r2SCAN meta-GGA run on Cu2GaZn (Pmmn) finished: unsigned quadrupole coupling constant (QCC) of Zn = 0.915 MHz, Zn NQR frequency ν_NQR (highest line) = 0.244 MHz, Vzz(Ga) = -0.94 ×10²¹ V/m², EFG asymmetry parameter η at the Ga site = 0.45, unsigned quadrupole coupling constant (QCC) of Ga = 3.88 MHz, Ga NQR frequency ν_NQR (highest line) = 2.01 MHz
r2SCAN+rVV10 run on BiTaTi (P4/nmm) finished: unsigned quadrupole coupling constant (QCC) of Ta = 1203 MHz, Ta NQR frequency ν_NQR (highest line) = 258 MHz, Vzz(Bi) = -29.9 ×10²¹ V/m², EFG asymmetry parameter η at the Bi site = 0.00, unsigned quadrupole coupling constant (QCC) of Bi = 305 MHz, Bi NQR frequency ν_NQR (highest line) = 50.8 MHz